Simulation summary

* diamond cubic Si [Fd-3m], S on Si's site next to a vacancy of Si, charge -1, spin 1/2, about Cs symmetry, nucleus: Si with 4 Si at 2.36 to 2.40 Å, 4.14 Å from the atom with the most spin, mean of 2 alike: PBEsol on HSE06 geometries (remark: not a gapped ground state in this method; sensitive to the k-mesh; rough, as it's sensitive to the k-mesh; the isotropic part lacks core polarization) isotropic hyperfine constant a(²⁹Si) -11.7 MHz, anisotropic part b of the silicon-29 hyperfine interaction (where A∥ = a + 2b) -1.48 MHz